Simulation summary

Formula	Space group	Case	Method	Result	experiment
MgIn2S4	Imma	gap: G0W0, wavelength: 450, thickness: 500	an independent-particle absorption spectrum (r2SCAN, shifted to G0W0's gap)	computed height of the onset of absorption above the band gap 0.18 eV; refractive index at 450 nm 2.70; birefringence at 450 nm 0.084	-
NaFeF4	R-3	-	r2SCAN+U	density 3.26 g/cm³; energy above competing phases 24 meV/atom	NaFeF4 (NaNbO2F2 type, P21/c): density 3.28 g/cm³ (single crystal, measured density)
Na2RuNbO6	R-3	-	r2SCAN	volume 12.5 Å³/atom	-
Cs2InGaBr6	Fm-3m	-	r2SCAN+rVV10	computed band gap 0.42 eV	-
Co3MnO4	Pmn21	-	r2SCAN+U	density 5.01 g/cm³; energy above competing phases 6 meV/atom	-
Os2IrHg2Zn	P4/mmm	-	r2SCAN	shear modulus 54 GPa; Young's modulus 149 GPa	-
Cs2Cr2Cl5F	Cc	-	r2SCAN+U	energy of formation -1.96 eV/atom	-
CaCu3Pt4O12	Im-3	-	r2SCAN	computed least direct gap 0.76 eV	-
Rb2CuInI6	R3	-	HSE06	computed band gap 1.57 eV	-
ScNiZn	Cmcm	-	r2SCAN	density 6.13 g/cm³; energy above competing phases -33 meV/atom; cohesive energy 3.86 eV/atom; states at Fermi level 0.57 per eV per atom	-
MnFeSb2	P-3m1	-	PBE	largest atomic moment 3.06 μB; magnetisation 0.54 T; size of the spin polarisation at Fermi level 20 %; lead of parallel spins over the best other order 10 meV per magnetic atom	-
CuSbCl4	I41/a	-	r2SCAN	net moment 0.00 μB/atom	-